DFT results

1. ordered Ge0.25Si0.75 in No. 63, -2.25% biaxial strain in the (001) plane, other dimensions held: GFN1-xTB (tight binding) energy relative to the unstrained cell 14.75 meV/atom, mean in-plane stress, positive in tension -4.914 GPa